Calculated properties

RPBE ΔSCF on r2SCAN+rVV10 geometries predicts that a C atom (bonded to 3 H and C) of intact adsorbed EtSH on 0.25 ML O(hcp)/Ru(0001)-(2×2) (coverage 0.99 per nm²) (remark: its lab check passed, but had no case like this) has a C 1s binding energy (referenced to the Fermi level, calibrated to one measured line) of 284.80 eV. r2SCAN ΔSCF on r2SCAN+rVV10 geometries predicts that a C atom (in C5H4N; bonded to N and C, and to O of the surface) of reacted pyridine (split into C5H4N (on Ir and O) and H (on Ir)) on O-covered Ir(111) (0.25 ML, fcc sites, 2×2) (coverage 0.98 per nm²) (remark: its lab check passed, but had no case like this; other products may be lower) has a C 1s binding energy (referenced to the Fermi level, calibrated to one measured line) of 286.35 eV. r2SCAN ΔSCF on r2SCAN+rVV10 geometries gives a C atom (in C7H9Ru; bonded to 2 H and 2 C) of the adsorbed product of the step O-H* + Ru(EtCp)(dmpd) → O-Ru(EtCp)* + Hdmpd (dmpd = 2,4-dimethylpentadienyl) on hydroxylated monoclinic HfO₂ (-111) facet with 2.3 terminal OH and 2.3 μ-OH groups per nm² (coverage 0.76 per nm²) (remark: its lab check passed, but had no case like this; the product may have lower forms) a C 1s BE (vs. E_vac of the adsorbate-free surface, one-point calibration to experiment) of 290.29 eV. PBEsol ΔSCF on r2SCAN+rVV10 geometries predicts that a C atom (in C4H10AlO; bonded to H, O and 2 C) of the adsorbed product of the step O-H* + AlMe2(OiPr) → O-AlMe(OiPr)* + CH4 on hydroxylated α-Al₂O₃(0001) slab carrying 15.3 bridging OH groups per square nanometer of surface (coverage 0.73 per nm²) (remark: its lab check passed, but had no case like this; the product may have lower forms) has a C 1s BE (vs. E_vac of the adsorbate-free surface, one-point calibration to experiment) of 290.49 eV.